Calculated properties

Compound  System  Method  Remark  Result
tetragonal (P42/nmc) HfO2 with Y on 12.5% of the cation sites and compensating vacancies on 3.12% of the O sites  clamped to the polar phase's (111) plane at -2% biaxial strain, in its own lowest orientation, one quasi-random Hf28Y4O62 cell  DFT-r2SCAN  not checked against measurements; the tetragonal cell is distorted, and is tetragonal only on average  shortest cell edge in the pseudocubic setting 5.101 angstrom; second-longest pseudocubic lattice parameter 5.113 angstrom; longest pseudocubic axis 5.116 angstrom
low quartz (SiO2)  fluorine-tin pair (F_O–Sn_Si), overall spin moment 1 μB when the defect charge is 0, 0 μB when it is -1, metastable arrangement when it is -1  HISS  it has rearranged away from the named sites; this method missed its lab check  acceptor ionization energy (0/-) 5.33 eV; (0/-) defect level below the bottom of the conduction band 3.64 eV
near-interface V_Ga-H defect in an Al2O3/GaN(0001) stack  interface 1 (Al2O3 on Ga-polar GaN(0001)), 3.4 Å into the GaN  DFT-HSE06  one site in one model; the defect moves or rebonds away from this site; includes a wider rearrangement of the stack; not checked against measurements  energy change upon passivation, with atoms supplied by or released as H2 molecules and the Fermi energy at the center of the GaN bandgap (negative when exothermic) -1.71 eV
thermal ALD of MoSi2 on Si-terminated hexagonal MoSi2(10-11) from Mo(CO)6, then SiH4, then H2  doses: 10 Pa for 2 s then 100 Pa for 10 s then 100 Pa for 10 s, with 5 s purges  a mean-field microkinetic model on optB88-vdW//rev-vdW-DF2 (worse than guessing on published processes)  this model missed its lab check; the model has no sink for the precursor's carbon, so any that stays limits growth; no growth of MoSi2; that may be false, as this functional puts deposition too far uphill  net Mo GPC at 400 °C 0.00 atoms/nm²; net Si GPC at 400 °C 0.00 atoms/nm²